Computed values

TaIrRh in P6_3/mmc, No. 194, neutral Ir monovacancy (VIr), 36-atom supercell / r²SCAN / electronic DOS in a window of about ±0.4 eV centered on the Fermi energy 0.544 states/eV per atom
TiPtS2Te2 in P1 / optB88-vdW / electronic DOS in a window of about ±0.4 eV centered on the Fermi energy 0.276 states/eV per atom
MgHf2In3 in Cmmm, No. 65 / r²SCAN / electronic DOS in a window of about ±0.4 eV centered on the Fermi energy 0.345 states/eV per atom
TaW2Mo4 in I4mm, No. 107 / GGA-PBEsol / electronic DOS in a window of about ±0.4 eV centered on the Fermi energy 0.478 states/eV per atom